First-principles data

[rev-vdW-DF2] SiH4 adsorption on Ni-terminated δ-Ni2Si(100), axes ordered b < a < c (remark: this method missed its lab check): adsorption energy ΔE_ads (exothermic negative) = -1.70 eV
[ωB97M-V/SMD//B3LYP-D4] cleavage of the Si–O bond by aqueous H2F3⁻ in the Si(OSiH3)2F-OSiH3 cluster model of SiO2, plus 3 explicit H2O, etchant conc. 1 M, proceeding associatively (remark: this method missed its lab check; the change with temperature is unreliable): maximum Gibbs energy rise from the reactants or any minimum to a later transition state at 80 °C = 57.2 kJ mol⁻¹, common logarithm of the transition-state theory (TST) rate per bond per second in 1 molar etchant at 80 °C = 4.4
[r2SCAN-D4//ωB97X-D3(BJ)] dissociative electron attachment to gas-phase TeCl2 yielding TeCl⁻ + Cl (remark: not checked against measurements): thermochemical threshold Eth(0 K) = 0.32 eV
[BEEF-vdW on rescaled rev-vdW-DF2 geometries] Hf_Co in CoSi(100) (Co/Si-terminated, site depth 3.0 Å) (remark: the same calculation in rev-vdW-DF2 missed its lab check on pure metals; the clean slab may be magnetic): substitution energy of Hf for Co relative to solid Hf and ferromagnetic bulk Co = 1.70 eV
[B2GP-PLYP-D3(BJ)//ωB97X-D3(BJ)] gaseous Hf(NCO)2, name: bis(isocyanato)hafnium (remark: not checked against measurements): vertical ionization potential = 7.59 eV, IP_ad = 7.06 eV, VEA = 1.09 eV, adiabatic EA = 1.29 eV, vertical detachment energy of the anion = 1.63 eV
[r2SCAN] hexagonal close-packed Ru, Co_{Ru}-V_{Ru} pair, at the lowest point of the migration energy curve: site-projected magnetic moment at the solute, μ_solute = 1.7 Bohr magnetons, defect-induced magnetic moment change ΔM = 1.8 Bohr magnetons
[B2GP-PLYP-D3(BJ)//ωB97X-D3(BJ)] gas-phase ion-pair formation e⁻ + AlMe3(PH3) → AlMe3⁻ + PH3⁺ + e⁻ (remark: not checked against measurements): thermochemical threshold Eth(0 K) = 10.25 eV
[r2SCAN-D4/SMD//B3LYP-D4 with no outer waters and a literature proton hydration energy] H⁺ release from [In(C4H5O6)(H2O)5]²⁺ yielding [In(C4H4O6)(H2O)4]⁺ + H2O in water, ligand, in any protonation state: L-tartrate (remark: the same calculation in ωB97M-V/SMD missed its lab check; the method's mean absolute error on like measurements is 4.0 log units): pK_a at 25 °C = -1.6